First-principles data

r2SCAN meta-GGA predicts that CmSeCl in #62 has a sizes of spin moments (with spin-orbit coupling, Cm) of 6.59 μB.
r2SCAN meta-GGA predicts that Al2 La2 Mg15 in #166 has a states at the Fermi level per eV per atom of its element (La 5d) of 0.70, a states at the Fermi level per eV per atom of its element (La 4f) of 0.10 and a states at the Fermi level per eV per atom of its element (Al 3p) of 0.28.
r2SCAN meta-GGA predicts that TaNb2Mo5 in I4/mmm has a nearest neighbours (Mo–Mo) of 2.76 Å, a nearest neighbours (Ta–Mo) of 2.76 Å and a nearest neighbours (Nb–Mo) of 2.77 Å.
r2SCAN meta-GGA gives Cu3Au3Ga in P63/m a reflectance (450 nm) of 55 %, a reflectance (550 nm) of 68 %, a reflectance (633 nm) of 80 % and a reflectance (650 nm) of 82 %.
r2SCAN shifted to the HSE06 gap predicts that O1 Po1 Sr1 Zn1 in #186 has a computed onset above band gap of 0.03 eV, an onset of direct absorption at 10 per μm of 3.17 eV, a direct absorption at 589 nm of 3.8 per μm and an efficiency of an ideal solar cell 0.5 μm thick by direct absorption of 28.0 %.
r2SCAN+rVV10 gives Br6 Rb1 Sn1 Tm1 in #149 an electron mass (in the ab plane) of 1.4 m_e and an electron mass (along c) of 1.6 m_e.
r2SCAN meta-GGA predicts that B1 O2 Se1 Y1 in #36 has a mean Bader charge (Y) of 2.14 e, a mean Bader charge (B) of 2.43 e, a mean Bader charge (O) of -1.61 e and a mean Bader charge (Se) of -1.34 e.
r2SCAN+rVV10 gives Rb2Li2PaSe4 in C2/m a mean Bader basin volume (Rb) of 28.8 Å³, a mean Bader basin volume (Li) of 3.6 Å³, a mean Bader basin volume (Pa) of 21.6 Å³ and a mean Bader basin volume (Se) of 40.4 Å³.
r2SCAN meta-GGA gives TiPt2Au in Pmmn an elastic constant (C44) of 71.1 GPa, an elastic constant (C55) of 60.3 GPa and an elastic constant (C66) of 48.6 GPa.
r2SCAN meta-GGA predicts that In7 Mg2 Sr3 in #166 has a width of hyperbolic range of 0.00 eV and a mean interband ε2 from 800 to 2500 nm of 45.
r2SCAN meta-GGA predicts that Ni3 Pt1 in #139 has a site moments (Pt) of 0.35 μB.
r2SCAN meta-GGA predicts that Au1 Cu1 In2 in #38 has a unscreened plasma energy of free electrons of 8.03 eV, a least unscreened plasma energy over polarisations of 7.89 eV, a lowest plasmon of 10.86 eV, a plasmonic quality −ε1/ε2 at 633 nm of 0.93, a sunlight absorbed by an opaque piece of 19 % and a daylight through a 10 nm film of 18 %.